Computed values

Task: estimate the rVV10 result for Hf2PtS6 in P-3m1 (+2% uniaxial strain along [11-20]) (remark: without LO-TO splitting).
Answer: highest zone-center phonon frequency 319 cm⁻¹

Task: estimate the rigid-ion Morse (force field) result for SrCa5O6 in #12 (under biaxial strain of -1% in the (001) plane).
Answer: volume 14.0 Å³ per atom

Task: estimate the HISS result for MgYScCo2 in #119.
Answer: density of states within about 0.2 eV of the Fermi level 0.364 states/eV per atom

Task: estimate the PBEsol result for Ta4W3 in I4/mmm.
Answer: volume 16.7 Å³ per atom